Computed values

gaseous NbF5(PH3)⁻, doublet, anion of: pentafluoro(phosphine)niobium | ωB97X-D3(BJ) | maximum F-Nb-P angle: 176 deg